In2BiSb3 (P-6m2) by r2SCAN -> density of states within about 0.4 eV of the Fermi level 0.504 states/eV per atom
MnFe2Ni3 (P4/mmm), Au substituting for Ni (site 4 of 4), 16.7% Au by HISS -> density of states within about 0.4 eV of the Fermi level 0.280 states/eV per atom, spin polarisation near the Fermi level -35.02 %, net spin moment of the cell 24.28 μB, largest spin moment on one atom 4.112 μB
Mo2 Nb1 S8 Ta1 (Pmm2, No. 25), bismuth at the niobium position, 1 in 4 by LDA -> density of states within about 0.4 eV of the Fermi level 0.246 states/eV per atom
gamma TiAl, sodium at the titanium position, 1 in 16 by HSE06 -> density of states within about 0.4 eV of the Fermi level 0.585 states/eV per atom
Ga5 Ni1 U1 (P4/mmm, No. 123), neutral antisite nickel on the gallium sublattice (12-fold site), 28-atom cell by BEEF-vdW (remark: not the ground state) -> density of states within about 0.4 eV of the Fermi level 0.861 states/eV per atom, spin polarisation near the Fermi level 39.52 %, largest spin moment on one atom 1.605 μB
L12 Pt$_3$Al, sodium at the aluminum position, 1 in 8 by HSE06 -> density of states within about 0.4 eV of the Fermi level 0.519 states/eV per atom
Au1 La2 Sb4 (P$\bar{4}$m2, No. 115), neutral missing gold atom, 28-atom cell by PBEsol -> density of states within about 0.4 eV of the Fermi level 0.485 states/eV per atom
Ge1 Pd4 Se8 (R$\bar{3}$m, No. 166), neutral missing palladium atom (site 2 of 2), 26-atom cell by vdW-DF-C09 -> density of states within about 0.4 eV of the Fermi level 0.482 states/eV per atom
4H-NbSe$_2$ by r2SCAN+SOC -> density of states within about 0.4 eV of the Fermi level 0.719 states/eV per atom
Hf2MoPd (Fm-3m), neutral Pd vacancy, 32-atom cell by AM05 -> density of states within about 0.4 eV of the Fermi level 0.633 states/eV per atom
Cu3 Sn4 Sr2 Zn1 (C222, No. 21) by vdW-DF3-opt1 -> density of states within about 0.4 eV of the Fermi level 0.357 states/eV per atom
As3 Ge1 Ir4 La2 (P$\bar{4}$m2, No. 115), neutral arsenic self-interstitial, 30-atom cell by r2SCAN+SOC -> density of states within about 0.4 eV of the Fermi level 0.473 states/eV per atom